According to r²SCAN on HSE06 geometries, a substitutional Co impurity at the B site in BN (space group F-43m) (charge 0, spin 1, about Cs symmetry, nucleus: B with 4 N at 1.55 to 1.58 Å, 2.58 Å from the atom with the most spin, mean of 2 alike) has a ¹¹B quadrupolar coupling constant CQ of -0.22 MHz and a Voronoi atomic spin population ρ of 0.003 electrons.